Calculated properties

Q: What does r2SCAN+rVV10 give for HfCl4 on the unhydroxylated clean wz-ZnO(10-10) surface (non-dissociative adsorption, θ = 0.75 nm⁻²)?
A: The shortest bond length between an Cl atom of the adsorbate and an Zn atom of the surface is 2.34 Å, the shortest bond length between an Hf atom of the adsorbate and an O atom of the surface is 2.02 Å and the largest Δr(Hf–Cl) upon adsorption is 0.273 Å.

Q: What does r2SCAN+rVV10 give for AlMe2Cl adsorbed on bare amorphous InGaZnO4 (non-dissociative adsorption, θ = 0.86 nm⁻²) (remark: one small patch, and a learned potential made the glass; at best metastable, as a reacted form is lower in r2SCAN+rVV10)?
A: The shortest bond length between an Cl atom of the adsorbate and an Zn atom of the surface is 2.31 Å, the shortest bond length between an Al atom of the adsorbate and an O atom of the surface is 1.82 Å, the largest Δr(Al–Cl) upon adsorption is 0.274 Å and the largest Δr(Al–C) upon adsorption is 0.013 Å.